Simulation summary

Compound  System  Functional  Remark  Result
amorphous 4:2:3 indium-gallium-zinc oxide  In atom (bonded to 6 O at 2.11 to 2.31 Å), quenched sample no. 3, free of defects  LAK on r²SCAN geometries  such values missed their lab check, which had only other elements; a learned potential made the glass  ¹¹⁵In quadrupolar coupling constant C_Q 152 MHz
2H-WSe$_2$  W-site C  r²SCAN+rVV10 with HSE06 band edges  -  zero-phonon line (ZPL) for electron capture at q = 0 0.80 eV; reorganisation energy λ for electron capture by a centre of charge 0 0.07 eV; FWHM at 300 K of the luminescence from electron capture by a centre of charge 0 0.14 eV
clean ($\bar{1}$11) surface of monoclinic HfO$_2$  ordered monolayer of the phosphonic acid C11H26NO3P (R-PO(OH)2 → RPO3H* + H*, R = 11-aminoundecyl, H* on a surface anion)  rev-vdW-DF2  not checked against measurements; a small difference, which magnifies errors; at one density or more, a proton has passed between the heads, so the equation gives their average form; at one density or more, protons moved, so the layer isn't quite the equation's product  grafting energy per additional molecule between grafting densities of 2.29 and 4.58 nm⁻² (negative = favourable) -2.7 eV
polar o-HfO$_2$ with 6.25% of the cations replaced by Ce  mechanically free, single Hf$_{30}$Ce$_2$O$_{64}$ SQS, monodomain, long axis as 1, polarization as 3, sign of P taken from the fluorite reference  r²SCAN  not checked against measurements  elastic constant C$_{11}$ 370 GPa; elastic constant C$_{22}$ 406 GPa; elastic constant C$_{33}$ 399 GPa; elastic constant C$_{23}$ 135 GPa; elastic constant C$_{13}$ 111 GPa; elastic constant C$_{12}$ 146 GPa